O2* dissociation to 2 O* on Ru(10-15) + 2.4 Me-amd/nm², 1.69 nm² cell, Me-amd: N,N'-dimethylacetamidinate by harmonic transition-state theory on rev-vdW-DF2 (remark: this method missed its lab check on clean surfaces' barriers; any barrier to entering the layer is left out) -> log₁₀ of the reaction probability per gas-surface collision at 300 °C, without blocking by the layer 0.0
β-Si3N4 (P63/m, No. 176), O interstitial paired with the O interstitial, spin magnetic moments of 0 and 1 μB in charge states -2 and -3, respectively, metastable in charge state -2 by DFT-HSE06 (remark: a lower electronic state was found; one charge is never the lowest (negative U); the pair isn't bound at some charges; such energies were too low in their lab check) -> vertical photoionization energy for electron emission from charge state -3 4.81 eV, vertical photoluminescence energy for hole capture at charge -3 0.96 eV
CH3CNCH3 adsorbate on a Ni/Si-terminated NiSi(010) slab (bulk axes b < a < c) by r2SCAN+rVV10//rev-vdW-DF2 (remark: the same calculation in rev-vdW-DF2 missed its lab check) -> formation energy relative to CH4(g), NH3(g) and H2(g) 1.87 eV
alpha-Al2O3 (R-3c, No. 167), oxygen divacancy, spin-polarized, total moment 0 μB at charge state 0 and 1 μB at charge state -1 by DD-r2SCAN -> ΔQ (0/-1) 2.49 amu^½ Å, maximum atomic displacement between charge states 0 and -1 0.29 Å
a-In-Ga-O (cation ratio In:Ga = 3:1), O atom (bonded to 3 In; to 4 In without the defect; 2.68 Å from the defect) at an O vacancy (charge 0; the missing O was bonded to 4 In; nearest metals In at 1.7 Å, In at 2.2 Å, In at 2.4 Å, In at 2.8 Å and In at 3.3 Å) by HSE06 on r2SCAN geometries (remark: such values missed their lab check; a learned potential made the glass; it may ionize in a larger cell) -> C_Q (e²qQ/h) of ¹⁷O 3.34 MHz
a-Ga-Zn-O (cation ratio Ga:Zn = 1:2), Ga atom (neighbours O at 1.86, 1.89, 2.07 and 2.10 Å; H at 1.67 Å; nearest metal Zn at 2.83 Å; 1.67 Å from the defect) at an O vacancy holding one H (charge +1; as H on metal; the missing O was bonded to 1 Ga and 3 Zn; nearest metals Ga at 1.9 Å, Zn at 2.0 Å, Zn at 2.5 Å, Zn at 2.6 Å and Zn at 3.5 Å) by HSE06 ΔSCF on r2SCAN geometries (remark: not checked against measurements; a learned potential made the glass; without the cell's charged background, about 0.2 eV higher per unit of positive charge) -> Ga 2p core-level shift (CLS) from the mean Ga binding energy in the pristine film 0.28 eV
CH3NH2* → CH3NH* + H* on Si/Ti-terminated Ti5Si3(0001) by RPBE//rev-vdW-DF2 (remark: not checked against measurements; the program warned about an electronic state) -> energy of reaction with all species adsorbed separately -1.27 eV
bond scission in Al(C2H5)3* to give Al(C2H5)2* and C2H5* on Al-terminated RuAl(100) with a pre-existing F adlayer of 11.2 atoms per nm², in-plane cell area 1.07 nm² by r2SCAN+rVV10//rev-vdW-DF2 (remark: the same calculation in rev-vdW-DF2 missed its lab check on clean surfaces' barriers; the layer rearranges into a higher form than its reference, and a lower one may exist; it may split as it lands) -> ETS − EIS, with the adsorbed reactant as initial state 0.13 eV
an extra Au atom in amorphous HfO2, charge +3, Fermi level at mid-gap, mean over cells' lowest sites by DFT-r2SCAN (remark: not checked against measurements; a learned potential made the glass; the glass settled further in some cells) -> E_sol (ref. bulk Au) 5.31 eV, solution energy relative to a free Au atom 1.89 eV
ordered Hf0.5Zr0.5O2 (Pc, No. 7), substitutional Sr impurity at the Hf site paired with a substitutional Sr impurity at the Hf site, ordered alloy, lowest-energy configuration for each charge state by DFT-HSE06 (remark: not checked against measurements) -> ΔE^f (q = -2, EF = Ev, hydrostatic, ΔV/V0 = -1.5%) 561 meV, ΔE^f (q = -2, EF = Ev, hydrostatic, ΔV/V0 = +1.5%) -545 meV, change in defect formation energy at -2% biaxial strain in the (001) plane for charge state -2, with the Fermi level at the VBM 853 meV, change in defect formation energy at +2% biaxial strain in the (001) plane for charge state -2, with the Fermi level at the VBM -876 meV, ΔEf (q = -2, EF = E_VBM) at -1% strain under uniaxial stress along [100] 133 meV, ΔEf (q = -2, EF = E_VBM) at +1% strain under uniaxial stress along [100] -140 meV
amorphous indium gallium zinc oxide with an atomic ratio of In:Ga:Zn = 1:3:6, Zn atom (bonded to 4 O at 1.89 to 2.06 Å), non-defective cell, melt-quench realization 7 by LAK on r2SCAN geometries (remark: such values missed their lab check; a learned potential made the glass) -> C_Q(⁶⁷Zn) 28.0 MHz
Pca2₁ Hf0.25Zr0.75O2 with 6.25% Y on cation sites, compensated by vacancies on 1.56% of O sites, cell and ions relaxed to zero stress, single Zr23Hf7Y2O63 SQS cell, single-domain state, 1 along the long axis, 3 along P measured from the fluorite phase by DFT-r2SCAN (remark: not checked against measurements) -> e33 -1.28 C/m², e31 -1.54 C/m², e32 -1.66 C/m², e15 -0.24 C/m², e24 0.66 C/m²
amorphous indium gallium zinc oxide with an atomic ratio of In:Ga:Zn = 3:1:1, In atom (neighbours O at 2.07, 2.14, 2.15, 2.19 and 2.34 Å; nearest metal In at 3.29 Å; 2.66 Å from the defect) at an O vacancy (charge +2; the missing O was bonded to 4 In; nearest metals In at 2.2 Å, In at 2.6 Å, In at 2.7 Å, In at 3.1 Å and In at 3.6 Å) by DFT-r2SCAN (remark: not checked against measurements; a learned potential made the glass; without the cell's charged background, about 0.2 eV higher per unit of positive charge; with the core hole its sign may differ) -> initial-state In 1s core-level binding energy shift relative to the In average in the defect-free film 0.51 eV, change in the atom's initial-state In 1s binding energy on introducing the defect 0.57 eV
gas-phase formation of SnHCl3 and SiCl(CH3)3 from SnCl4 and SiH(CH3)3 via ligand exchange by CCSD(T)//ωB97X-D3(BJ) (remark: not checked against measurements) -> enthalpy change from reactants to products at 298 K -41.4 kJ/mol
SiO2(101) (α-cristobalite, 4.9 single silanols/nm²), reaction Si-O-H* + GaMe3 → Si-O-GaMe2* + CH4 (next cycle's ligand exchange; following O-H* + SiCl4 → O-SiCl3* + HCl and then O-SiCl3* + H2O → O-SiCl2(OH)* + HCl and then O-SiCl2(OH)* + H2O → O-SiCl(OH)2* + HCl and then O-SiCl(OH)2* + H2O → O-Si(OH)3* + HCl; the grafted Si is bonded to one O of the surface), in-plane supercell area of 1.63 nm² by HSE06-D3(BJ)//r2SCAN+rVV10 with a CCSD(T) cluster correction (remark: r2SCAN+rVV10 missed its lab check on barriers) -> Ea (from the adsorbed state) 0.96 eV, transition-state energy relative to the separated reactants 0.07 eV, activation barrier for the reverse reaction, starting from the adsorbed products 1.70 eV, overall activation energy (maximum energy increase from any state to any later state, including desorption) 0.96 eV
Ge–O bond cleavage in Ge(OH)3-OGe(OH)3 (a cluster model of GeO2) by OH⁻ in aqueous solution, associative attack at 1 molar etchant, with 4 more water molecules included explicitly by ωB97M-V/SMD//B3LYP-D4 (remark: this method missed its lab check) -> ΔG(separated reactants → reactant complex) at 25 °C -25.1 kJ/mol, Gibbs free energy of the first transition state (Ge-O bond formation and H transfer) relative to the separated reactants at 25 °C -13.6 kJ/mol, ΔG(INT) vs. separated reactants (adduct, 25 °C) -36.7 kJ/mol, ΔG‡(TS2) with respect to the separated reactants for Ge–O bond scission at 25 °C -1.3 kJ/mol, G(product complex) − G(separated reactants) at 25 °C -24.9 kJ/mol